Simulation summary

KLiTa$_2$O$_6$ (R32) by GGA-PBEsol (remark: without LO-TO splitting) => highest-frequency Γ mode without LO–TO splitting 932 cm-1
Ge$_2$Bi$_2$Te$_5$ (Cm), under uniaxial strain of +1.5% in the [100] direction by r²SCAN => unit-cell edge length a 13.98 Å, cell parameter along the b axis 6.170 Å, c lattice constant 9.789 Å, mass density 6.569 g/cm³, mean nearest-neighbour distance 2.850 Å, d$_{min}$(Bi–first shell) 2.931 Å [lab value: unstrained Ge2Bi2Te5 (trigonal, P-3m1): density 7.244 g/cm³ (from X-ray cell)]
ordered Ge$_{0.3125}$Si$_{0.6875}$ (Pm), under biaxial strain of -1% in the (001) plane by GFN1-xTB (tight binding) => E(ε) − E(0) 2.464 meV per atom, average in-plane stress (σ$_{xx}$ + σ$_{yy}$)/2 (tensile > 0) -1.769 GPa
Li$_4$PCl (R$\bar{3}$m) by GGA-PBEsol => cell volume per atom 18 Å^3/atom
hexagonal cadmium(II) telluride by GGA-PBE => unit-cell edge length a 4.676 Å, c lattice constant 7.665 Å, mass density 5.492 g/cm³, mean nearest-neighbour distance 2.866 Å [lab value: a = 4.57, c = 7.47 Å (hexagonal), density 5.9 g/cm³ (wurtzite, 300 K)]
SnSi$_2$O$_6$ (C2), under biaxial strain of +1.5% in the (001) plane by GGA-PBEsol => unit-cell edge length a 9.320 Å, cell parameter along the b axis 4.938 Å, c lattice constant 5.649 Å, mass density 3.460 g/cm³, mean nearest-neighbour distance 1.670 Å, d$_{min}$(O–first shell) 1.632 Å
ilmenite-type manganese metastannate by r²SCAN => magnetic moment per atom 0.0 μB per atom
NiPS3, sheet by MS2 (remark: not the ground state) => highest spin magnetic moment among all atomic sites 1.482 μ_B
Li$_6$O$_2$ClBr (P4/mmm), under biaxial strain of -1% in the (001) plane by TPSS (remark: doubtful) => orientationally averaged effective hole mass (harmonic average) 1.140 m₀
cadmium silicon diarsenide (P3m1), at a pressure of 1 GPa by PBE+D3(BJ) => density of states within about 0.2 eV of the Fermi energy 0.369 states/eV per atom, average Fermi velocity 4.007 10⁵ m/s
PbSrTa$_2$O$_6$ (P4/mmm), under biaxial strain of +0.75% in the (110) plane by r²SCAN => density of states within about 0.2 eV of the Fermi energy 0.364 states/eV per atom, E(ε) − E(0) 1.199 meV per atom, average in-plane stress (σ$_{xx}$ + σ$_{yy}$)/2 (tensile > 0) 1.907 GPa
AuCuSnBi (P3m1) by GGA-PBE => calculated bandgap energy 0.0 eV
Mg$_2$Zn$_5$O$_7$ (R3m), at a pressure of 4 GPa by mBJ => calculated minimum direct band gap 2.791 eV
defect chalcopyrite CdGa2Se4 (I-4) by GGA-PBE => orientationally averaged effective hole mass (harmonic average) 0.314 m₀
BaEuNi4P4 (C2/m) by PET-OMat-S (machine-learned potential) => polycrystalline shear modulus in the Voigt-Reuss-Hill approximation 29.35 GPa, polycrystalline Young's modulus (Hill) 77.49 GPa
PtNi$_3$Si$_4$ (R3) by GGA-PBEsol => unit-cell edge length a 6.502 Å, c lattice constant 7.919 Å, mass density 8.309 g/cm³, mean nearest-neighbour distance 2.366 Å